PH3 on fluorinated MgO(111) (13.1 bridging F/nm²), not dissociated, surface concentration 1.09E14 cm-2
functional: r²SCAN+rVV10
shortest nonbonded P···F distance between adsorbate P and surface F: 3.12 Å
largest Δd(P-H) on adsorption: 0.001 Å